{"formula": "Ir2Mg2Sr", "sg": "I4/mmm, No. 139", "xc": "r2SCAN", "lattice constant a [Å]": 4.392, "lattice constant c [Å]": 10.96, "density [g/cm³]": 8.179, "mean distance to the nearest neighbour [Å]": 2.706, "shortest distance between two atoms [Å]": 2.423}